First-principles data

Q: What does DFT (PBEsol) give for BaSrCa$_{4}$P$_{4}$ (space group C2/m, No. 12) (remark: doubtful: it relaxed to a cell whose proportions differ from the given one's by over 8%)?
A: The hole conductivity effective mass (directional harmonic mean) is 0.765 m0, the Hill-averaged shear modulus G$_{H}$ is 23.35 GPa, the VRH Young's modulus is 59.32 GPa, the largest normal-mode wavenumber at the simulation cell's Brillouin-zone center is 267.2 cm⁻¹, the ΔH$_{mix}$ relative to BaCa$_{2}$P$_{2}$ (P$\bar{3}$m1) and SrCa$_{2}$P$_{2}$ (P$\bar{3}$m1) is 5.112 meV atom⁻¹ and the ν$_{VRH}$ is 0.270.

Task: estimate the HLE17 result for InSiS$_{3}$ (space group P$\bar{3}$1m, No. 162).
Answer: hole conductivity effective mass (directional harmonic mean) 2.645 m0

Q: What does DFT-LDA give for K2CdGeS4 (space group I-42m) (remark: doubtful)?
A: The hole conductivity effective mass (directional harmonic mean) is 0.847 m0.

Task: estimate the SCAN result for B3 beryllium selenide.
Answer: hole conductivity effective mass (directional harmonic mean) 0.367 m0

Task: estimate the r2SCAN meta-GGA result for Si$_{4}$AsN$_{3}$O$_{2}$ (space group P1, No. 1).
Answer: hole conductivity effective mass (directional harmonic mean) 2.488 m0 and median of the optical transition energies 8.339 eV

Q: What does HLE17 give for Ta$_{2}$WMoO$_{11}$ (space group R3m, No. 160) (remark: doubtful)?
A: The hole conductivity effective mass (directional harmonic mean) is 2.679 m0.

Q: What does PBEsol+D3(BJ) give for BeZnTe$_{2}$ (space group P3m1, No. 156)?
A: The hole conductivity effective mass (directional harmonic mean) is 0.298 m0.

Task: estimate the r²SCAN+D3(BJ) result for a sheet of alpha-anhydrous magnesium chloride (space group R$\bar{3}$m, No. 166) (1-layer-thick film).
Answer: hole conductivity effective mass (directional harmonic mean) 0.955 m0

Task: estimate the r2SCAN meta-GGA result for MgGeSbAs (space group I2$_{1}$2$_{1}$2$_{1}$, No. 24).
Answer: hole conductivity effective mass (directional harmonic mean) 0.146 m0 and ΔH$_{mix}$ relative to MgGeAs$_{2}$ (I$\bar{4}$2d) and MgGeSb$_{2}$ (I$\bar{4}$2d) 24.34 meV atom⁻¹

Task: estimate the r²SCAN+D3(BJ) result for TiBr$_{2}$ (titanium(II) bromide) (space group Cm, No. 8) (remark: doubtful).
Answer: hole conductivity effective mass (directional harmonic mean) 0.859 m0

Q: What does r2SCAN meta-GGA give for LiScIrSb (space group F$\bar{4}$3m, No. 216)?
A: The hole conductivity effective mass (directional harmonic mean) is 0.297 m0.

Q: What does r2SCAN meta-GGA give for Cs$_{2}$AuAs (space group Cmcm, No. 63)?
A: The hole conductivity effective mass (directional harmonic mean) is 0.982 m0, the Hill-averaged shear modulus G$_{H}$ is 5.81 GPa, the VRH Young's modulus is 15.71 GPa, the ν$_{VRH}$ is 0.352, the polycrystalline P-wave velocity is 2.058 km s⁻¹ and the transverse sound velocity v$_{t}$ of the polycrystalline aggregate is 0.982 km s⁻¹.

Task: estimate the DFT-LDA result for HfTiS$_{4}$ (space group C2/m, No. 12) (remark: doubtful: the gap is so narrow that the bands may be inverted).
Answer: hole conductivity effective mass (directional harmonic mean) 0.244 m0

Q: What does TPSS give for GeBi$_{2}$Se$_{4}$ (space group R3m, No. 160) (remark: doubtful: the gap is so narrow that the bands may be inverted)?
A: The hole conductivity effective mass (directional harmonic mean) is 0.529 m0.

Q: What does r²SCAN+rVV10 give for Sb$_{6}$SeTe$_{8}$ (space group C2/m, No. 12) (remark: doubtful: the gap is so narrow that the bands may be inverted)?
A: The hole conductivity effective mass (directional harmonic mean) is 0.080 m0.

Task: estimate the rVV10 result for a sheet of PoHgSe$_{2}$ (space group C2/m, No. 12) (thickness of 4 layers) (remark: doubtful: the gap is so narrow that the bands may be inverted).
Answer: hole conductivity effective mass (directional harmonic mean) 0.970 m0